Simulation summary

BiLaSr in #139 / r²SCAN / density of states within about 0.2 eV of the Fermi level: 0.827 states/eV per atom
AlAg(11-20) in #187, 7.4 Å thin film / GGA-PBE (remark: doubtful) / density of states within about 0.2 eV of the Fermi level: 0.309 states/eV per atom
NiSi, film with its surfaces parallel to the (001) planes, ≈11 Å thick, Ni → Pd substitution at the outermost Ni sites / optB88-vdW / density of states within about 0.2 eV of the Fermi level: 0.339 states/eV per atom
SnPdNiAu(11-20) in #156, 6.0 Å thin film / WC (remark: doubtful) / density of states within about 0.2 eV of the Fermi level: 0.733 states/eV per atom
NbFeO2Se2 in #10 / rev-vdW-DF2 / density of states within about 0.2 eV of the Fermi level: 0.571 states/eV per atom / spin polarisation near the Fermi level: -33.52 % / largest spin moment on one atom: 2.856 μB
211 MAX phase AlV2C(10-10), 10.0 Å thin film / GGA-PBEsol / density of states within about 0.2 eV of the Fermi level: 0.767 states/eV per atom
SnTiSe4 in #10 / PBE+D3(BJ) / density of states within about 0.2 eV of the Fermi level: 0.294 states/eV per atom
WTi in #65 / PBE+rVV10L / density of states within about 0.2 eV of the Fermi level: 1.406 states/eV per atom / mean Fermi velocity: 3.967 10⁵ m/s